Calculated properties

| crystal | space group | case | theory | result |
|---|---|---|---|---|
| AgBiOI2 | P21/m, no. 11 | - | PBEsol | calculated E_g (direct) 1.02 eV |
| Ce3Y4O12 | P1, no. 1 | - | HSE06 | calculated E_g (direct) 3.89 eV |
| NaAg3Te2 | P-3m1, no. 164 | - | HSEsol | calculated E_g (direct) 2.20 eV; ρ_calc 5.34 g cm⁻³; decomposition energy (negative if stable) 121 meV per atom |
| LaCuSe2 | P21/c, no. 14 | - | HSE06 | calculated E_g (direct) 1.73 eV |
| Na4EuSi2Se6 | C2, no. 5 | - | PBE | calculated E_g (direct) 0.67 eV |
| Li3BO3 | R3c | - | HSE06 | calculated E_g (direct) 6.57 eV |
| HfONH | Pnma, no. 62 | - | HSE06 | calculated E_g (direct) 4.30 eV |
| Sr2ScOsO6 | C2/m, no. 12 | - | HSE06 | calculated E_g (direct) 2.16 eV |
| RbKNb2O6 | P4/mmm, no. 123 | spin-unpolarized | r2SCANh | calculated E_g (direct) 2.83 eV; ρ_calc 5.25 g cm⁻³ |
| K2LiIrF6 | Fm-3m, no. 225 | - | HSE06 | calculated E_g (direct) 4.60 eV |
| CoOF | Pnma | - | r2SCAN+U | calculated E_g (direct) 1.94 eV |
| Lu3Cu3Sb4 | I-43d | - | HSE06 | calculated E_g (direct) 0.83 eV |
| Cm3BO6 | Cmc21 | - | HSE06 | calculated E_g (direct) 4.81 eV |
| KTlPb2S3 | C2, no. 5 | - | HSE06 | calculated E_g (direct) 1.87 eV |
| Sr2CuO2Br2 | I4/mmm, no. 139 | - | HSE06 | calculated E_g (direct) 3.36 eV |
| BaSr2MgSi2O8 | P-3m1, no. 164 | - | HSE06 | calculated E_g (direct) 6.83 eV; ρ_calc 4.71 g cm⁻³; decomposition energy (negative if stable) -4 meV per atom |